DFT results

* nickel platinum silicide NiPtSi2 (space group #99): r2SCAN mean Bader atomic volume of nickel 11.9 Å3, mean Bader atomic volume of platinum 19.2 Å3, mean Bader atomic volume of silicon 10.6 Å3